DFT results

DFT-PBEsol run on Y₄Ir₂Pd (space group R3̄m, No. 166) finished: enthalpy of formation = -0.78 eV/atom
MACE-MPA-0+D3(BJ) (machine-learned potential) run on ordered InSe₀.₁₂₅S₀.₈₇₅ (space group R3m, No. 160) finished: enthalpy of formation = -0.60 eV/atom
r²SCAN+rVV10 run on SnSbTe₃ (space group P2₁/m, No. 11) finished: enthalpy of formation = -0.17 eV/atom
DFT-HSE06 run on MgCdSc₃Ag (space group I4/mmm, No. 139) finished: enthalpy of formation = -0.23 eV/atom
DFT (LDA) run on Sr₃Nb₂O₈ (space group R3̄m, No. 166) (remark: doubtful: it includes the strain energy of another functional's geometry) finished: enthalpy of formation = -3.30 eV/atom
DFT-PBEsol run on MgGa₂ (space group P6₃/mmc, No. 194) finished: enthalpy of formation = -0.15 eV/atom [measured: MgGa2 (phase not stated): formation enthalpy = -27.72 kJ/mol (derived from measured fusion and liquid mixing enthalpies, fusion and mixing calorimetry)]
rMS-RPBEl run on BaPt₂GeBi (space group P2₁/m, No. 11) (remark: doubtful: it includes the strain energy of another functional's geometry) finished: enthalpy of formation = -0.69 eV/atom
mBEEF run on Ta₂WMoP₄ (space group P6̄m2, No. 187) (remark: doubtful: it includes the strain energy of another functional's geometry) finished: enthalpy of formation = -0.63 eV/atom